DFT results

With rev-vdW-DF2, we obtain for orthorhombic ZrTi₃ in Cmcm a N(E) within ~0.2 eV of EF of 1.265 states/eV per atom. With PBEsol, we obtain for trigonal Hf₂WC₃ in P-3m1 a N(E) within ~0.2 eV of EF of 0.242 states/eV per atom, a Hill-averaged shear modulus GH of 211.4 GPa, a modulus of elasticity (Hill average) of 512.1 GPa, an elastic stiffness constant C11 of 562.8 GPa, an elastic stiffness constant C12 of 141.3 GPa and an elastic stiffness constant C13 of 177.6 GPa.